Simulation summary

formula; symmetry; system; method; remark; surface energy [J m-2]
NbW2Mo8; C2/m; (110) surface, 8.3 Å film; HSE06; doubtful: it includes the strain energy of another functional's geometry; 3.6
AsPtSb(110); P2₁/c; 8.8 Å thin film; r2SCAN+SOC; doubtful: it includes the strain energy of another functional's geometry; 1.3
C₃Mg₂(100); C2/m; 4.7 Å thin film; r²SCAN; -; 1.4
NbRh₂Zn(100); I4/mmm; 6.1 Å thin film; r2SCAN+D3(BJ)-ATM; -; 2.7
Se₃Sn₂(001); Pnma; 14.3 Å thin film; r2SCAN+rVV10; doubtful: it includes the strain energy of another functional's geometry; 0.2
Pt7AlGe2; I4/mmm; (100) surface, 7.9 Å film; MACE-MPA-0 (machine-learned potential); -; 1.6
Co3Al4; R-3m; (10-11) surface, 3.4 Å film; EAM (force field); -; 2.7
GeNbPt(001); Pnma; 15.0 Å thin film; optB88-vdW; doubtful: it includes the strain energy of another functional's geometry; 1.8
Br₃ClMgRb₂(100); Immm; 7.5 Å thin film; HSE06; -; 0.2
Al₃Co₂Ti₃(10-10); P-62m; 5.8 Å thin film; HSE06; doubtful: it includes the strain energy of another functional's geometry; 2.6
Ba₄CuIrZn₂(11-20); P-6m2; 4.4 Å thin film; HSE06; doubtful: it includes the strain energy of another functional's geometry; 0.4
MgCu2Zn4; R-3m; (0001) surface, 12.4 Å film; HSE06; doubtful: it includes the strain energy of another functional's geometry; 1.1
Ca₂Nb₂O₇(110); C2/m; 5.5 Å thin film; r²SCAN; -; 0.8
AlB2-type B₂Cr(10-11); P6/mmm; 3.9 Å thin film; TM; doubtful: it includes the strain energy of another functional's geometry; 2.4
TaCrGe; P-62m; (10-10) surface, 11.6 Å film; PBEsol; -; 2.7
GaBN2; P3m1; (11-20) surface, 8.6 Å film; r²SCAN; -; 0.6